Calculated properties

Within MACE-MPA-0 (machine-learned potential), LaNiSn [P-62m] is found to have a shear modulus (Hill average) of 34.05 GPa, a Young's modulus (Hill average) of 88.30 GPa, an elastic constant C11 of 108.5 GPa, an elastic constant C12 of 45.85 GPa, an elastic constant C13 of 59.94 GPa and an elastic constant C33 of 103.3 GPa.
Na2BeSnP2 [P3m1] (on the lattice of Na2BeGeP2) was studied in DFT-PBEsol, where its shear modulus (Hill average) equals 27.79 GPa, its Young's modulus (Hill average) equals 71.95 GPa, its elastic constant C11 equals 152.9 GPa, its elastic constant C12 equals 44.22 GPa and its elastic constant C13 equals 22.60 GPa.
Within PET-OMAD-S (machine-learned potential), the strontium lead chromium oxide SrPbCr₂O₈ [I-4m2] is found to have a shear modulus (Hill average) of 18.62 GPa, a Young's modulus (Hill average) of 50.72 GPa, an elastic constant C11 of 104.7 GPa, an elastic constant C12 of 19.11 GPa, an elastic constant C13 of 39.61 GPa and an elastic constant C33 of 166.8 GPa.
Within DFT-PBEsol, the indium gallium magnesium selenide InGaMgSe₄ [R3m] is found to have a shear modulus (Hill average) of 16.00 GPa, a Young's modulus (Hill average) of 42.88 GPa, an elastic constant C11 of 76.26 GPa, an elastic constant C12 of 36.86 GPa, an elastic constant C13 of 29.56 GPa and an elastic constant C33 of 60.97 GPa.
the titanium palladium silicide TiPdSi [Pnma] was studied in DFT-PBEsol, where its shear modulus (Hill average) equals 95.25 GPa, its Young's modulus (Hill average) equals 243.3 GPa, its Poisson's ratio (Hill average) equals 0.277, its longitudinal speed of sound in a polycrystal equals 6.652 km/s, its transverse speed of sound in a polycrystal equals 3.692 km/s and its elastic Debye temperature equals 502.7 K.
Within SevenNet-l3i5 (machine-learned potential), Al2 B1 N1 P2 [Cm] is found to have a shear modulus (Hill average) of 49.84 GPa, a Young's modulus (Hill average) of 128.5 GPa, a Poisson's ratio (Hill average) of 0.289, a Vickers hardness (empirical estimate) of 7.526 GPa, a longitudinal speed of sound in a polycrystal of 7.673 km/s and a transverse speed of sound in a polycrystal of 4.179 km/s.
Within rVV10, Br [Cmce] is found to have a shear modulus (Hill average) of 9.88 GPa, a Young's modulus (Hill average) of 25.06 GPa and a Poisson's ratio (Hill average) of 0.267.
Within PET-OMat-S+D3(BJ) (machine-learned potential), In2Ga2S5Se [C2] is found to have a shear modulus (Hill average) of 22.32 GPa, a Young's modulus (Hill average) of 61.16 GPa, a Poisson's ratio (Hill average) of 0.370, a longitudinal speed of sound in a polycrystal of 4.713 km/s, a transverse speed of sound in a polycrystal of 2.139 km/s and an elastic Debye temperature of 261.4 K.
the cesium sodium zinc fluoride Cs₂NaZnF₆ [Fm-3m] was studied in DFT-PBEsol, where its shear modulus (Hill average) equals 18.87 GPa, its Young's modulus (Hill average) equals 48.91 GPa, its Poisson's ratio (Hill average) equals 0.296, its longitudinal speed of sound in a polycrystal equals 3.703 km/s, its transverse speed of sound in a polycrystal equals 1.992 km/s and its elastic Debye temperature equals 260.9 K.
CoNiMn2 [P-6m2] was studied in DFT (r2SCAN) (remark: doubtful: the run may have ended in a false, metastable or unconverged electronic or spin state), where its shear modulus (Hill average) equals 127.3 GPa, its Young's modulus (Hill average) equals 333.2 GPa and its elastic constant C44 equals 124.4 GPa.
the cadmium zinc antimonide Cd₂ZnSb₂ [P3m1] was studied in PET-MAD-S 1.6 (machine-learned potential), where its shear modulus (Hill average) equals 13.47 GPa, its Young's modulus (Hill average) equals 36.82 GPa, its elastic constant C11 equals 72.42 GPa, its elastic constant C12 equals 39.67 GPa, its elastic constant C13 equals 29.65 GPa and its elastic constant C33 equals 71.64 GPa.
Fe2InO [I41/amd] was studied in CHGNet 0.3.0 (machine-learned potential) (remark: not the ground state), where its shear modulus (Hill average) equals 7.70 GPa, its Young's modulus (Hill average) equals 22.41 GPa, its Poisson's ratio (Hill average) equals 0.456, its longitudinal speed of sound in a polycrystal equals 4.021 km/s, its transverse speed of sound in a polycrystal equals 1.149 km/s and its elastic Debye temperature equals 150.9 K.
Within SevenNet-0 (machine-learned potential), Co7Al [Fm-3m] is found to have a shear modulus (Hill average) of 67.88 GPa, a Young's modulus (Hill average) of 169.2 GPa, an elastic constant C11 of 162.0 GPa, an elastic constant C12 of 85.98 GPa, an elastic constant C44 of 100.1 GPa and a Poisson's ratio (Hill average) of 0.247.
Within MACE-MPA-0 (machine-learned potential), FeCoNi₁₄ intermetallic [Amm2] is found to have a shear modulus (Hill average) of 93.81 GPa, a Young's modulus (Hill average) of 244.6 GPa, a Poisson's ratio (Hill average) of 0.303, a longitudinal speed of sound in a polycrystal of 6.123 km/s, a transverse speed of sound in a polycrystal of 3.252 km/s and an elastic Debye temperature of 487.1 K.
Within SOGGA, ordered In₀.₈Al₀.₂P₀.₄Sb₀.₆ [Imm2] is found to have a shear modulus (Hill average) of 24.33 GPa, a Young's modulus (Hill average) of 63.51 GPa, a Poisson's ratio (Hill average) of 0.305, a Vickers hardness (empirical estimate) of 3.675 GPa, a longitudinal speed of sound in a polycrystal of 4.085 km/s and a transverse speed of sound in a polycrystal of 2.164 km/s.
Within Stillinger-Weber (force field), the cadmium mercury telluride Cd₅Hg₂Te₇ [R3m] is found to have a shear modulus (Hill average) of 18.24 GPa, a Young's modulus (Hill average) of 47.88 GPa, an elastic constant C11 of 69.08 GPa, an elastic constant C12 of 30.51 GPa, an elastic constant C13 of 28.06 GPa and an elastic constant C33 of 71.41 GPa.